compound & space group & theory & cell parameter a [angstrom] & lattice parameter b [angstrom] & lattice parameter c [angstrom] & density [g cm⁻³] & mean nearest-neighbour distance [angstrom] & lattice parameter β (conventional cell) [degrees] \\
\hline
monoclinic ordered GeS0.25Se0.75 & Pm & r2SCAN+rVV10 & 4.519 & 3.756 & 10.87 & 5.037 & 2.505 & 90.29 \\